| Formula | Space group | Case | Method | Remark | Result |
|---|---|---|---|---|---|
| rhombohedral Cr2O6ScV | R3 | Zn_Cr defect (site 1 of 2), on 1 of 8 sublattice sites | DFT-r2SCAN | doubtful | energy of substitution 1.85 eV |
| (100)-oriented tetragonal AgBaGaMg2 surface | I4mm | slab thickness = 9.3 Å | DFT-r2SCAN | - | electron work function 3.04 eV |
| (11-20)-oriented rhombohedral BaSb2Th surface | R-3m | slab thickness = 6.9 Å | r2SCAN+SOC | doubtful: it includes the strain energy of another functional's geometry | surface energy γ 0.92 J/m^2 |
| tetragonal lanthanum vanadate (LaVO4) | I41/a | Cl_O defect, x_Cl = 6.25% | Hartree-Fock | - | total spin magnetic moment of the cell 1 Bohr magnetons; largest atomic spin magnetic moment 0.854 Bohr magnetons |